| formula | space group | theory | formation energy [eV/atom] |
|---|---|---|---|
| Pt-Ag-Cu-Sn compound PtAg2CuSn2 | Immm | GGA-PBEsol | -0.11 |